revPBE run on rock-salt SiC (remark: doubtful: it includes the strain energy of another functional's geometry) finished: energy relative to the R3m phase = 757.3 meV/atom